Simulation summary

| crystal | symmetry | system | theory | remark | result |
|---|---|---|---|---|---|
| triclinic YHf2Zr3N6 | P-1 | - | DFT-PBEsol | - | density of states within about 0.4 eV of the Fermi level 0.298 states/eV per atom |
| tetragonal IrNi2(001) | I4/mmm | thickness t = 10.3 Å | r²SCAN+rVV10 | - | work function 4.93 eV |
| monoclinic Ba2AlSiP(010) | P21/m | thickness t = 17.3 Å | optB88-vdW | - | ionization energy 3.15 eV |
| rhombohedral Mn3GaVSe8 | R3m | neutral Ga_Mn center, calculated in a cell of 26 atoms | HISS | - | net spin moment of the cell 22 μB; largest spin moment on one atom 4.211 μB |
| MnNi4Ge | - | (100) film, about 11 Å thick (on the ordered crystal's own axes), with Au for the outermost Ni | DFT-HSE06 | - | computed band gap 0.00 eV |
| tetragonal CrTiZrN3 | I4mm | - | DFT-r2SCAN | - | magnetic moment 0.41 μB per atom |
| Ca2TiIr3 | P63/mmc | neutral Ti vacancy, 36-atom cell, from the pure elements | DFT-r2SCAN | - | formation energy 3.29 eV |
| wurtzite ZnO | P63mc | Na_Zn center, 1 of 18 replaced | MACE-MPA-0 (machine-learned potential) | - | substitution energy 0.43 eV |
| orthorhombic MgCu2O3 | Pmmn | Cr_Cu center, 1 of 16 replaced | DFT-PBEsol | doubtful | density of states within about 0.4 eV of the Fermi level 0.349 states/eV per atom; net spin moment of the cell 2.529 μB |
| trigonal Co2AlSi2 | P-3m1 | Au_Al center, 1 of 6 replaced | DFT-PBEsol | - | density of states within about 0.4 eV of the Fermi level 0.397 states/eV per atom |
| hexagonal TbCuSi | P63/mmc | - | DFT-PBEsol | - | lattice constant a 4.096 Å; lattice constant c 7.434 Å |
| orthorhombic IrPdGe2(010) | Pmn21 | thickness t = 11.1 Å | DFT-HSE06 | doubtful: it includes the strain energy of another functional's geometry | surface energy 2.04 J/m² |